Calculations on Cu₄MgO₅ in I4/m, tetragonal with r²SCAN yield a theoretical electronic band gap of 0.82 eV. Calculations on S₅₃W₂₆ in Pm, monoclinic with HSE06 yield a theoretical electronic band gap of 1.36 eV. Calculations on HgPd3Te4 in C2/m with HSE06 yield a theoretical electronic band gap of 0.00 eV. With B3LYP, we obtain for Rh2WO6 in P42/mnm a theoretical electronic band gap of 1.57 eV.